First-principles data

MgZnSe2 (space group P-4m2), Ga on Zn's site, an ordered alloy
functional: DD-RSH-CAM
distance from the Ga atom to its nearest neighbour, Se (charge +1): 2.42 Å
displacement of the Ga atom from the lattice site (charge +1): 0.00 Å
distance from the Ga atom to its nearest neighbour, Se (charge -1): 2.57 Å
displacement of the Ga atom from the lattice site (charge -1): 1.58 Å